DFT results

DFT-r2SCAN predicts that N_i diffusion in wurtzite beryllium oxide (path: the lowest for long-range travel, charge -1) (remark: a rival form or path lies close; it may have changed its form; not checked against measurements) has an activation energy for migration under -2% biaxial strain in the (001) plane of 1.614 eV.